Simulation summary

Within r2SCAN meta-GGA, Y5Pb3 (#193) is found to have a net spin moment (with spin-orbit coupling) of 0.64 μB per formula unit.

CrP4O12 (#2) was studied in HSE06 hybrid DFT, where its computed band gap equals 1.4 eV.

Within r2SCAN meta-GGA, FeRh6B3 (#8) is found to have a states at the Fermi level per eV per atom of its element (Fe 3d) of 0.68, a states at the Fermi level per eV per atom of its element (Rh 4d) of 0.88 and a states at the Fermi level per eV per atom of its element (B 2p) of 0.13.

Y3Zn4Al7 (#12) was studied in r2SCAN meta-GGA, where its elastic constant (C44) equals 76.1 GPa, its elastic constant (C55) equals 45.5 GPa, its elastic constant (C66) equals 65.3 GPa, its elastic constant (C15) equals 2.5 GPa, its elastic constant (C25) equals 3.6 GPa and its elastic constant (C35) equals 1.6 GPa.

Ti2VMo (#225) was studied in r2SCAN meta-GGA, where its interband ε2 (0.5 eV) equals 66, its interband ε2 (0.75 eV) equals 35, its interband ε2 (1 eV) equals 41, its interband ε2 (1.25 eV) equals 31, its interband ε2 (1.5 eV) equals 27 and its interband ε2 (2 eV) equals 20.

C3H6LiO7P (#2) was studied in r2SCAN+rVV10, where its mean Bader basin volume (Li) equals 3.1 Å³, its mean Bader basin volume (H) equals 2.9 Å³, its mean Bader basin volume (C) equals 8.2 Å³, its mean Bader basin volume (P) equals 2.9 Å³ and its mean Bader basin volume (O) equals 16.7 Å³.

Within r2SCAN+rVV10, NiAuBi3 (#11) is found to have a states at the Fermi level of 0.42 per eV per atom.

Mn2MoAl (#225) was studied in r2SCAN meta-GGA, where its interband ε2 (0.5 eV) equals 24, its interband ε2 (0.75 eV) equals 28, its interband ε2 (1 eV) equals 23, its interband ε2 (1.25 eV) equals 23, its interband ε2 (1.5 eV) equals 21 and its interband ε2 (2 eV) equals 17.

Within r2SCAN meta-GGA, LaPtZn2Ge (#44) is found to have a unscreened plasma energy of free electrons of 4.89 eV, a least unscreened plasma energy over polarisations of 4.55 eV, a lowest plasmon of 13.74 eV, a plasmonic quality −ε1/ε2 at 633 nm of 0.16, a sunlight absorbed by an opaque piece of 43 % and a daylight through a 10 nm film of 33 %.

Within r2SCAN meta-GGA, VPdGa2 (#123) is found to have a nearest neighbours (Pd–Ga) of 2.68 Å and a nearest neighbours (V–Ga) of 2.74 Å.

Within r2SCAN meta-GGA, ZrNi9Sb2 (#123) (remark: metallic, and in good metals electrons carry most of the heat) is found to have a bulk over shear modulus of 2.35, a longitudinal sound speed of 5.57 km/s, a transverse sound speed of 2.90 km/s, a mean sound speed of 3.25 km/s, a Debye temperature of 415 K and a minimum lattice thermal conductivity of 1.2 W/(m K).

C14H11NO2 (#2) was studied in r2SCAN+rVV10, where its electrons per atom (filled shells, C 2p) equals 2.7, its band centre from the valence band top (filled shells, C 2p) equals -4.85 eV, its electrons per atom (filled shells, H 1s) equals 0.7, its band centre from the valence band top (filled shells, H 1s) equals -5.50 eV, its electrons per atom (filled shells, O 2p) equals 4.5 and its band centre from the valence band top (filled shells, O 2p) equals -3.79 eV.

KNa2NiO2 (#14) was studied in r2SCAN shifted to the HSE06 gap, where its onset of direct absorption at 1 per μm equals 3.30 eV, its computed onset above band gap equals 0.18 eV, its onset of direct absorption at 10 per μm equals 3.34 eV, its direct absorption at 589 nm equals 0.00 per μm and its efficiency of an ideal solar cell 0.5 μm thick by direct absorption equals 0.9 %.

Pd7Zn (#225) was studied in r2SCAN meta-GGA, where its log moment slope with log volume equals 10.5 and its hydrostatic bulk modulus equals 178 GPa.

W6Fe6C (#227) was studied in r2SCAN meta-GGA, where its shear modulus equals 134 GPa, its Young's modulus equals 344 GPa, its Poisson ratio equals 0.28, its density equals 14.4 g/cm³, its hydrostatic bulk modulus equals 265 GPa and its universal anisotropy index equals 0.00.

C10H10Cl4CuN2S (#2) was studied in r2SCAN+rVV10, where its electrons per atom (filled shells, C 2p) equals 2.6, its band centre from the valence band top (filled shells, C 2p) equals -5.58 eV, its electrons per atom (filled shells, S 3p) equals 3.7, its band centre from the valence band top (filled shells, S 3p) equals -3.34 eV, its electrons per atom (filled shells, Cl 3p) equals 5.6 and its band centre from the valence band top (filled shells, Cl 3p) equals -1.69 eV.

C9H6Cl3NO (#14) was studied in r2SCAN+rVV10, where its formation energy equals -0.2 eV per atom.

Mg2Pd4AuTe (#166) was studied in r2SCAN meta-GGA, where its states at the Fermi level equals 0.29 per eV per atom.

La2Pt4In3Si (#115) was studied in r2SCAN meta-GGA, where its field gradient Vzz (La) equals 1.12 ×10²¹ V/m², its field gradient's asymmetry (La) equals 0.30, its quadrupole coupling size (La) equals 5.60 MHz, its highest NQR line (La) equals 1.19 MHz, its field gradient Vzz (Si) equals -1.14 ×10²¹ V/m² and its field gradient's asymmetry (Si) equals 0.00.

Within r2SCAN+rVV10, NaZr2AsTe2 (#166) is found to have a plasma frequency of 3.05 eV, a rms Fermi velocity of 5.34 ×10⁵ m/s, a resistivity times mean free path of 30.3 ×10⁻¹⁶ Ω m², a lowest plasma frequency of 0.92 eV, a highest plasma frequency of 3.67 eV and a resistivity times mean free path along best axis of 20.8 ×10⁻¹⁶ Ω m².

Within r2SCAN meta-GGA, V2AuN (#166) is found to have a unscreened plasma energy of free electrons of 3.63 eV, a least unscreened plasma energy over polarisations of 2.83 eV, a lowest plasmon of 13.22 eV, a sunlight absorbed by an opaque piece of 40 %, a daylight through a 10 nm film of 17 % and a width of hyperbolic range of 0.00 eV.

AgGeNbO5 (#15) was studied in r2SCAN+SOC, where its valence spin splitting equals 0.00 meV, its valence spin splitting coefficient α equals 0.00 eV Å, its conduction spin splitting equals 0.00 meV and its conduction spin splitting coefficient α equals 0.00 eV Å.

Li3Ce2NpS6 (#12) was studied in HSE06 hybrid DFT, where its computed least direct gap equals 2.04 eV.

CoTi4Se8 (#12) was studied in r2SCAN meta-GGA, where its plasma frequency equals 1.90 eV, its rms Fermi velocity equals 2.86 ×10⁵ m/s, its resistivity times mean free path equals 40.4 ×10⁻¹⁶ Ω m², its lowest plasma frequency equals 1.11 eV, its highest plasma frequency equals 2.23 eV and its resistivity times mean free path along best axis equals 29.9 ×10⁻¹⁶ Ω m².